Computed values

- Al3Mo (P63/mmc): EAM (force field) isotropic shear modulus μ (Hill approximation) 23.19 GPa, modulus of elasticity (Hill average) 62.40 GPa, second-order elastic constant C11 112.5 GPa, second-order elastic constant C12 55.39 GPa, second-order elastic constant C13 36.32 GPa, second-order elastic constant C33 124.2 GPa
- Ni2Ir5Ge4 (P3m1): PBEsol electronic DOS in a window of about ±0.4 eV centered on the Fermi energy 0.577 states/eV per atom
- D022 Pd3Nb (I4/mmm), pressure: 4 GPa: WC calculated band gap E_g 0.0 eV
- Ir6LiAl5 (Cmmm), +0.5% uniaxial strain along [001]: r2SCAN maximum first-shell bond length around lithium 2.587 Å, average transverse strain -0.127 %
- CrSrF6 (Fm-3m): LDA (remark: doubtful: it includes the strain energy of another functional's geometry) E_form -3.2 eV/atom
- Ga4Cd5Au (R-3m): SG4 electronic DOS in a window of about ±0.2 eV centered on the Fermi energy 0.325 states/eV per atom
- Ti2Co2Ag (P4/mbm), on the lattice of Hf2Co2Ag: PBEsol second-order elastic constant C33 88.35 GPa, second-order elastic constant C44 40.57 GPa, Poisson's ratio (Voigt–Reuss–Hill average) 0.308, polycrystalline longitudinal sound velocity 4.189 km/s, v_t (polycrystal) 2.208 km/s, θ_D from elastic constants 294.9 K
- Pt2Ni3CuAl6 (Amm2): PET-OMat-S (machine-learned potential) E_form -0.7 eV/atom